DFT results

Nb-Mo-Ru compound Nb₃MoRu₂ (No. 123) / rev-vdW-DF2 (remark: doubtful: it includes the strain energy of another functional's geometry) / E_f: -0.18 eV/atom
barium copper silicide (Ba₂CuSi₃) (No. 69) / DFT-HSE06 / E_f: -0.46 eV/atom
MgScPt (Pnma) / DFT-r2SCAN / E_f: -0.97 eV/atom
Pd₈SbP₂ (No. 12) / DFT-PBEsol / E_f: -0.51 eV/atom
palladium selenide (Pd₃Se₂) (No. 155) / optB88-vdW (remark: doubtful: it includes the strain energy of another functional's geometry) / E_f: -0.17 eV/atom
Ag-Cu compound Ag₅Cu₄ (No. 157) / DFT (LDA) (remark: doubtful: it includes the strain energy of another functional's geometry) / E_f: 0.12 eV/atom
Hf-Ti-Fe-Ir compound HfTiFeIr (No. 216) / DFT-PBEsol / E_f: -0.61 eV/atom
Y-Sc compound YSc₄ (No. 139) / DFT-HSE06 (remark: doubtful: it includes the strain energy of another functional's geometry) / E_f: 0.09 eV/atom
Pb6Te3Se2S (Pmm2) / r²SCAN+rVV10 / E_f: -0.57 eV/atom
Zr8Au (I4/mmm) / PET-OMAD-S (machine-learned potential) (remark: doubtful: it relaxed to a cell whose proportions differ from the given one's by over 8%) / E_f: -0.13 eV/atom
BiSbAsP (No. 1) / MS-PBEl (remark: doubtful: it includes the strain energy of another functional's geometry) / E_f: 0.09 eV/atom
Hf-Ti-Ag compound HfTiAg₂ (No. 99) / r²SCAN+SOC (remark: doubtful: it includes the strain energy of another functional's geometry) / E_f: -0.07 eV/atom
AgCu3Al3 (R3m) / PET-MAD-S 1.6 (machine-learned potential) / E_f: 0.04 eV/atom
Sr4Ir2CdIn3 (Cm) / DFT-r2SCAN / E_f: -0.43 eV/atom
aluminum yttrium bismuth oxide (Al₂YBiO₆) (No. 8) / revTPSS (remark: doubtful: it includes the strain energy of another functional's geometry) / E_f: -2.66 eV/atom
iridium aluminum indium oxide (Ir₂AlInO₈) (No. 2) / DFT-PBEsol / E_f: -1.43 eV/atom
ScTaO₄ (scandium orthotantalate) (No. 88) / SevenNet-0 (machine-learned potential) / E_f: -3.16 eV/atom
Ag-Cu-Al compound AgCu₂Al₄ (No. 107) / DFT-HSE06 (remark: doubtful: it includes the strain energy of another functional's geometry) / E_f: -0.04 eV/atom
LaPdSiGe (Amm2) / DFT-PBEsol / E_f: -0.90 eV/atom
YZrP2 (R-3m) / r²SCAN+D3(BJ) / E_f: -1.75 eV/atom
CaB₄ (calcium tetraboride) (No. 62) / vdW-DF2 / E_f: -0.34 eV/atom
Zr2CoSi2 (C2/m) / r²SCAN+rVV10 / E_f: -0.91 eV/atom
Ru-Rh-Co compound Ru₃RhCo₅ (No. 42) / DFT-PBEsol / E_f: 0.12 eV/atom
strontium palladium silicide (SrPd₂Si₂) (No. 139) / DFT-r2SCAN / E_f: -0.77 eV/atom
Co-Cu-Ag-Al compound Co₄Cu₅AgAl₄ (No. 2) / MACE-MPA-0 (machine-learned potential) / E_f: -0.12 eV/atom
InAlGa₃BP₆ (No. 8) / DFT-r2SCAN / E_f: -0.36 eV/atom
Sc₂AsO (No. 166) / DFT-r2SCAN / E_f: -2.16 eV/atom
SrLaCa₂Au₄Ga₄ (No. 12) / DFT-PBEsol / E_f: -0.70 eV/atom
In-Ga-Bi compound In₆GaBi₂ (No. 12) / OFR2 (remark: doubtful: it includes the strain energy of another functional's geometry) / E_f: 0.06 eV/atom
In₅GaTeSe₅ (No. 8) / r²SCAN+D3(BJ) / E_f: -0.61 eV/atom
Sn₆B₃O₉Br₂Cl (No. 146) / SevenNet-0 (machine-learned potential) / E_f: -1.70 eV/atom
Ga₂AlAsS₃ (No. 8) / DFT-r2SCAN / E_f: -0.80 eV/atom